Within rev-vdW-DF2//r2SCAN+rVV10, the reaction Sc(Me2amd)* + F* + H(Me2amd)(g) → Sc(Me2amd)2* + HF(g) (Me2amd = N,N'-dimethylacetamidinate) at a top Sc atom (originally bonded to 6 F) on sixfold-coordinated site on ScF3(100) (A = 1.62 nm² per surface cell) (remark: not checked against measurements; a state may be metastable) is found to have a ligand uptake energy (negative = exothermic) of 1.01 eV.
The reaction Zr* + F* + CH3SH(g) → Zr(SCH3)* + HF(g) at a top Zr atom (originally bonded to 6 F; already out on the surface, 6.4 Å from its lattice site) on fluorinated monoclinic ZrO2(-111), with 18.0 F per nm² (in a rebuilt form of the surface, 1.33 nm² cell) was studied in rev-vdW-DF2//r2SCAN+rVV10 (remark: not checked against measurements; the surface has many rebuilt forms, and lower ones may exist; the surface is metastable, as it has a lower form), where its ligand uptake energy (negative = exothermic) equals 0.87 eV.
The reaction Zr* + NMe3(g) → Zr(NMe3)* at the added Zr atom (originally bonded to 6 F) on β-ZrF4(100) with one additional formula unit of ZrF4 (A = 1.54 nm² per surface cell) was studied in rev-vdW-DF2//r2SCAN+rVV10 (remark: not checked against measurements), where its ligand uptake energy (negative = exothermic) equals -1.36 eV.
The reaction Zr(acnac)2* + F* + Hacnac(g) → Zr(acnac)3* + HF(g) (acnac = 4-iminopent-2-en-2-olate) at a top Zr atom (originally bonded to 6 F) on β-ZrF4 (100) surface (A = 1.54 nm² per surface cell) was studied in rev-vdW-DF2//r2SCAN+rVV10 (remark: not checked against measurements; a state may be metastable; crowded by its periodic images), where its ligand uptake energy (negative = exothermic) equals 1.09 eV.
The reaction Ga* + PEt3(g) → Ga(PEt3)* at a top Ga atom (originally bonded to 5 F) on GaF3(01-12) slab at its fivefold-coordinated site (A = 2.01 nm² per surface cell) was studied in RPBE//r2SCAN+rVV10 (remark: not checked against measurements; a state may be metastable), where its ligand uptake energy (negative = exothermic) equals -0.89 eV.